{"compound": "Rb5TlCl2Br4", "space_group": "Cm", "method": "DFT-r2SCAN", "remark": "doubtful", "harmonic mean of the directional hole effective masses [mₑ]": 7.213}
{"compound": "Ca2PtPd3Ga4", "space_group": "C222", "method": "DFT (LDA)", "DOS within ~0.4 eV of EF [states/eV per atom]": 0.451}
{"compound": "Ca4ZnO5", "space_group": "I4", "system": "(110) slab, 10.4 Å film", "method": "MS1", "remark": "doubtful: it includes the strain energy of another functional's geometry", "surface energy [J m⁻²]": 1.23}
{"compound": "ordered Ga0.4Al0.6As0.6Sb0.4", "space_group": "Imm2", "method": "PET-OMat-S (machine-learned potential)", "ΔEf [eV per atom]": -0.28}
{"compound": "1T-NbS2", "space_group": "P-3m1", "system": "Ta substituting for Nb, 1 in 9", "method": "PET-OMat-S (machine-learned potential)", "remark": "doubtful: it includes the strain energy of another functional's geometry", "substitutional energy [eV]": -0.24}
{"compound": "CrAsSe", "space_group": "P213", "system": "(001) surface, 9.0 Å film", "method": "DFT-r2SCAN", "largest local magnetic moment (spin contribution) [μB]": 3.167}
{"compound": "MnPt3O8", "system": "neutral platinum vacancy in a sheet, 36-atom cell", "method": "DFT-HSE06", "remark": "not the ground state; doubtful: the run may have ended in a false, metastable or unconverged electronic or spin state", "IP [eV]": 8.31}
{"compound": "ordered WSSe0.5Te0.5", "space_group": "P3m1", "system": "bismuth replacing tellurium (site 2 of 2), 1 in 6", "method": "r²SCAN+rVV10", "substitutional energy [eV]": 1.21}
{"compound": "UReB4", "space_group": "Cmmm", "system": "(010) slab, 13.9 Å film", "method": "N12", "remark": "doubtful: it includes the strain energy of another functional's geometry", "surface energy [J m⁻²]": 3.18}
{"compound": "CuHf2Bi3", "space_group": "P-4m2", "system": "zinc replacing copper, 1 in 4", "method": "DFT-r2SCAN", "DOS within ~0.4 eV of EF [states/eV per atom]": 0.520}
{"compound": "ZrPtSi2", "space_group": "Cmcm", "system": "Ga substituting for Si (3-fold site), 1 in 36", "method": "SOGGA", "remark": "doubtful: it includes the strain energy of another functional's geometry", "substitutional energy [eV]": 0.66}
{"compound": "rhombohedral perovskite BiAlO3", "system": "platinum replacing bismuth, 1 in 8", "method": "DFT-r2SCAN", "total spin magnetic moment of the cell [μB]": 1, "largest local magnetic moment (spin contribution) [μB]": 0.491}